Calculated properties

PBEsol on HSE06 geometries run on (001)Ge/GeO2 structure, interstitial H (charge -1; 1.0 Å into the amorphous GeO2 from the interface; nearest its centre are H at 0.0 Å, O at 1.0 Å and Ge at 2.0 Å) in a stack (remark: atoms' shifts narrowly missed their lab check; one small model of the interface; includes a wider rearrangement of the stack; atoms move off their sites; the H stays a proton, with its electrons on the stack's own atoms) finished: initial-state O 1s binding-energy shift caused by the defect (one atom 1.0 Å from the defect's centre) = 0.50 eV, initial-state Ge 2p binding-energy shift caused by the defect (one atom 2.0 Å from the defect's centre) = -1.15 eV, initial-state Ge 2p binding-energy shift caused by the defect (one atom 2.5 Å from the defect's centre) = 0.17 eV, initial-state O 1s binding-energy shift caused by the defect (one atom 2.6 Å from the defect's centre) = -0.33 eV, initial-state Ge 2p binding-energy shift caused by the defect (one atom 2.6 Å from the defect's centre) = -0.09 eV, initial-state O 1s binding-energy shift caused by the defect (one atom 3.0 Å from the defect's centre, the 3rd highest in value of 3 sorts there) = -0.62 eV
PBEsol on HSE06 geometries run on Si(001)/SiO2/Hf0.5Zr0.5O2 stack, interstitial H (charge +1; 1.2 Å into the amorphous SiO2 from the SiO2/Hf0.5Zr0.5O2 interface nearest the channel's lower face; nearest its centre are H at 0.0 Å, O at 1.0 Å and O at 2.1 Å) in a stack (remark: atoms' shifts narrowly missed their lab check; one small model of the interface) finished: initial-state O 1s binding-energy shift caused by the defect (one atom 3.0 Å from the defect's centre, the higher in value of 2 sorts there) = 0.52 eV, initial-state O 1s binding-energy shift caused by the defect (one atom 3.2 Å from the defect's centre) = 0.21 eV, initial-state O 1s binding-energy shift caused by the defect (one atom 3.3 Å from the defect's centre) = 0.40 eV, initial-state O 1s binding-energy shift caused by the defect (one atom 3.5 Å from the defect's centre) = 0.42 eV
PBEsol on HSE06 geometries run on SiO2 on Si(110), Si dangling bond (backed by two O and one Si) with added F (charge 0; 1.7 Å into the amorphous SiO2 from the interface; nearest its centre are F at 0.8 Å, Si at 0.8 Å and O at 2.0 Å) in a stack (remark: atoms' shifts narrowly missed their lab check; one small model of the interface) finished: initial-state O 1s binding-energy shift caused by the defect (one atom 4.2 Å from the defect's centre) = 0.05 eV, initial-state O 1s binding-energy shift caused by the defect (one atom 4.3 Å from the defect's centre) = -0.04 eV, initial-state O 1s binding-energy shift caused by the defect (one atom 4.4 Å from the defect's centre) = 0.03 eV, initial-state Si 2p binding-energy shift caused by the defect (one atom 4.4 Å from the defect's centre) = -0.03 eV
PBEsol on HSE06+D3(BJ) geometries run on monolayer MoS2 capped with amorphous HfO2, S vacancy (charge 0; 1.5 Å into the monolayer MoS2 from the interface; nearest its centre are Mo at 2.3 Å, Mo at 2.4 Å and Mo at 2.5 Å) in a stack (remark: atoms' shifts narrowly missed their lab check; one small model of the interface) finished: initial-state O 1s binding-energy shift caused by the defect (one atom 4.3 Å from the defect's centre) = 0.01 eV
PBEsol on HSE06 geometries run on SiO2 on Si0.75Ge0.25(110) strained to Si, Si dangling bond (backed by three O) with B in place of the Si (charge 0; 4.1 Å into the amorphous SiO2 from the interface; nearest its centre are B at 0.0 Å, O at 1.4 Å and O at 1.4 Å) in a stack (remark: atoms' shifts narrowly missed their lab check; one small model of the interface) finished: initial-state O 1s binding-energy shift caused by the defect (one atom 1.4 Å from the defect's centre, the lower in value of 2 sorts there) = 0.09 eV, initial-state O 1s binding-energy shift caused by the defect (mean over 2 atoms 1.4 Å from the defect's centre, the higher in value of 2 sorts there) = 0.16 eV, initial-state Si 2p binding-energy shift caused by the defect (one atom 2.7 Å from the defect's centre) = 0.07 eV, initial-state Si 2p binding-energy shift caused by the defect (one atom 2.8 Å from the defect's centre) = 0.08 eV, initial-state Si 2p binding-energy shift caused by the defect (one atom 2.9 Å from the defect's centre) = 0.03 eV, initial-state O 1s binding-energy shift caused by the defect (mean over 2 atoms 3.3 Å from the defect's centre) = 0.01 eV
PBEsol on HSE06 geometries run on GaN(1-100) with an overlayer of SiO2, Ga dangling bond (backed by three N) (charge +1; 1.0 Å into the GaN from the interface; nearest its centre are Ga at 0.0 Å, N at 1.9 Å and N at 1.9 Å) in a stack (remark: atoms' shifts narrowly missed their lab check; one small model of the interface) finished: initial-state O 1s binding-energy shift caused by the defect (one atom 3.5 Å from the defect's centre) = 0.63 eV
PBEsol on HSE06 geometries run on amorphous HfO2 on amorphous InGa3Zn2O8, O vacancy with added 2 H (charge +4; 6.2 Å into the amorphous InGa3Zn2O8 from the interface; nearest its centre are O at 1.4 Å, H at 1.6 Å and H at 2.2 Å) in a stack (remark: atoms' shifts narrowly missed their lab check; one small model of the interface; includes a wider rearrangement of the stack; atoms move off their sites; the passivant doesn't stay bonded at the defect) finished: initial-state O 1s binding-energy shift caused by the defect (one atom 1.4 Å from the defect's centre) = 0.73 eV, initial-state O 1s binding-energy shift caused by the defect (one atom 2.4 Å from the defect's centre) = 0.64 eV, initial-state Ga 2p binding-energy shift caused by the defect (one atom 2.5 Å from the defect's centre) = 0.46 eV, initial-state Ga 2p binding-energy shift caused by the defect (one atom 2.6 Å from the defect's centre) = 0.98 eV, initial-state O 1s binding-energy shift caused by the defect (one atom 2.6 Å from the defect's centre) = 1.02 eV, initial-state Zn 2p binding-energy shift caused by the defect (one atom 2.7 Å from the defect's centre) = 0.48 eV
PBEsol on HSE06 geometries run on amorphous HfO2 on an amorphous In3GaZn2O8 substrate, O vacancy with added 2 H (charge +4; 0.3 Å into the amorphous In3GaZn2O8 from the interface; nearest its centre are O at 1.1 Å, Zn at 1.3 Å and H at 2.4 Å) in a stack (remark: atoms' shifts narrowly missed their lab check; one small model of the interface; includes a wider rearrangement of the stack; the passivant doesn't stay bonded at the defect) finished: initial-state O 1s binding-energy shift caused by the defect (one atom 4.0 Å from the defect's centre) = 0.94 eV, initial-state Zn 2p binding-energy shift caused by the defect (one atom 4.0 Å from the defect's centre) = 0.79 eV, initial-state O 1s binding-energy shift caused by the defect (one atom 4.3 Å from the defect's centre) = 0.43 eV, initial-state In 3d binding-energy shift caused by the defect (one atom 4.4 Å from the defect's centre) = 0.63 eV, initial-state O 1s binding-energy shift caused by the defect (one atom 4.4 Å from the defect's centre) = 0.57 eV, initial-state Zn 2p binding-energy shift caused by the defect (one atom 4.6 Å from the defect's centre) = 0.45 eV
PBEsol on HSE06 geometries run on amorphous ZrO2 on an amorphous Al2O3 substrate, interstitial H (charge -1; 5.2 Å into the amorphous ZrO2 from the interface; nearest its centre are H at 0.0 Å, Zr at 2.0 Å and Zr at 2.0 Å) in a stack (remark: atoms' shifts narrowly missed their lab check; one small model of the interface; includes a wider rearrangement of the stack) finished: initial-state O 1s binding-energy shift caused by the defect (one atom 3.4 Å from the defect's centre) = -0.09 eV, initial-state Zr 3d binding-energy shift caused by the defect (mean over 2 atoms 3.5 Å from the defect's centre) = -0.03 eV, initial-state Zr 3d binding-energy shift caused by the defect (one atom 3.6 Å from the defect's centre) = -0.04 eV
PBEsol on HSE06 geometries run on amorphous Hf0.5Zr0.5O2 on an amorphous SiO2 substrate, interstitial H (charge -2; spin moment 1 μB; 4.5 Å into the amorphous Hf0.5Zr0.5O2 from the interface; nearest its centre are H at 0.0 Å, Zr at 1.9 Å and Hf at 2.2 Å) in a stack (remark: atoms' shifts narrowly missed their lab check; one small model of the interface; includes a wider rearrangement of the stack) finished: initial-state O 1s binding-energy shift caused by the defect (one atom 3.0 Å from the defect's centre) = -0.27 eV, initial-state O 1s binding-energy shift caused by the defect (one atom 3.1 Å from the defect's centre) = -0.10 eV, initial-state O 1s binding-energy shift caused by the defect (mean over 2 atoms 3.3 Å from the defect's centre, the lower in value of 2 sorts there) = -0.24 eV, initial-state O 1s binding-energy shift caused by the defect (one atom 3.3 Å from the defect's centre, the higher in value of 2 sorts there) = 0.11 eV, initial-state O 1s binding-energy shift caused by the defect (one atom 3.5 Å from the defect's centre, the lower in value of 2 sorts there) = -0.60 eV, initial-state O 1s binding-energy shift caused by the defect (one atom 3.5 Å from the defect's centre, the higher in value of 2 sorts there) = -0.33 eV
PBEsol on HSE06 geometries run on amorphous SiO2 on an amorphous InGaZnO4 substrate, O vacancy with added H and F (charge +2; 0.3 Å into the amorphous InGaZnO4 from the interface; nearest its centre are F at 1.0 Å, Si at 1.4 Å and O at 1.6 Å) in a stack (remark: atoms' shifts narrowly missed their lab check; one small model of the interface; includes a wider rearrangement of the stack) finished: initial-state O 1s binding-energy shift caused by the defect (one atom 2.9 Å from the defect's centre) = 0.27 eV, initial-state O 1s binding-energy shift caused by the defect (one atom 3.0 Å from the defect's centre) = 0.78 eV, initial-state Ga 2p binding-energy shift caused by the defect (one atom 3.1 Å from the defect's centre) = 0.34 eV, initial-state In 3d binding-energy shift caused by the defect (one atom 3.1 Å from the defect's centre) = 0.74 eV, initial-state O 1s binding-energy shift caused by the defect (mean over 2 atoms 3.4 Å from the defect's centre) = 0.42 eV, initial-state O 1s binding-energy shift caused by the defect (mean over 2 atoms 3.7 Å from the defect's centre) = 0.41 eV
PBEsol on HSE06 geometries run on amorphous Al2O3 on an amorphous In3GaZn2O8 substrate, C on O's site with added H (charge +5; 0.7 Å into the amorphous In3GaZn2O8 from the interface; nearest its centre are O at 1.6 Å, C at 1.6 Å and H at 1.6 Å) in a stack (remark: atoms' shifts narrowly missed their lab check; one small model of the interface; includes a wider rearrangement of the stack; an unsure alignment; atoms move off their sites) finished: initial-state O 1s binding-energy shift caused by the defect (one atom 1.6 Å from the defect's centre) = 0.10 eV, initial-state O 1s binding-energy shift caused by the defect (one atom 1.7 Å from the defect's centre) = 2.51 eV, initial-state In 3d binding-energy shift caused by the defect (one atom 1.7 Å from the defect's centre) = 0.53 eV, initial-state O 1s binding-energy shift caused by the defect (one atom 2.4 Å from the defect's centre) = -0.99 eV, initial-state In 3d binding-energy shift caused by the defect (one atom 2.6 Å from the defect's centre) = 0.07 eV, initial-state O 1s binding-energy shift caused by the defect (one atom 2.8 Å from the defect's centre, the lower in value of 2 sorts there) = 0.85 eV